First-principles data

Compound, Symmetry, Functional, Remark, ΔE_mix vs. Fm-3m Fe3Co and Fm-3m Fe3Ni [meV atom⁻¹]
Fe6CoNi, P4/mmm, GAM, doubtful: it includes the strain energy of another functional's geometry, -2.833